Calculated properties

| Compound | Space group | Case | Method | Result |
|---|---|---|---|---|
| Sr2PbO4-type cadmium stannate | - | under biaxial strain of +2.4% in the (100) plane, other dimensions fixed | r2SCAN+SOC | energy relative to the unstrained cell 14.63 meV/atom; mean in-plane stress, positive in tension 7.232 GPa |
| MgY2F8 | C2/m, no. 12 | under uniaxial strain of +3% in the [010] direction | r2SCAN+D3(BJ)-ATM | energy relative to the unstrained cell 6.749 meV/atom; uniaxial stress, positive in tension 5.541 GPa |
| Sn3Si2 | Imm2, no. 44 | under uniaxial strain of +1% in the [010] direction | HSE12s | energy relative to the unstrained cell 0.892 meV/atom; uniaxial stress, positive in tension 1.005 GPa |
| MgLuAlO4 | Imma, no. 74 | +2% uniaxial deformation along [010], cell otherwise fixed | r2SCAN | energy relative to the unstrained cell 3.692 meV/atom; uniaxial stress, positive in tension 5.034 GPa |